{"formula": "vacant O site in amorphous Sn–Zn oxide (Sn:Zn = 1:2)", "case": "average over sites", "xc": "DD-PBE0", "remark": "a learned potential made the glass; not checked against measurements; in r2SCAN it would probably ionise first at most sites; a larger cell would probably lower r2SCAN's barrier at most sites", "E_m,min for one vacancy hop, q = 0 [eV]": 1.46}
{"formula": "an O vacancy in amorphous Ga-Zn oxide (Ga:Zn = 5:1)", "case": "mean over 6 sites with 2 Ga + 1 Zn around the O site", "xc": "hybrid DFT (HSE06)", "remark": "a learned potential made the glass; not checked against measurements", "E_m,min for one vacancy hop, q = +2 [eV]": 0.77}
{"formula": "an interstitial H2 molecule in amorphous In2O3", "case": "mean over sites beside voids", "xc": "hybrid DFT (HSE06)", "remark": "a learned potential made the glass; not checked against measurements", "minimum energy barrier for one H2 hop to another site at charge 0 [eV]": 0.69}
{"formula": "H_i defect in amorphous In-Si oxide, cation ratio In:Si = 5:1", "case": "average over sites", "xc": "HSE06 (relaxed in HSE06)", "remark": "a learned potential made the glass; not checked against measurements; in r2SCAN it would probably ionise first at some sites", "ΔE‡ of the lowest-barrier H hop among metals, defect charge -1 [eV]": 0.78}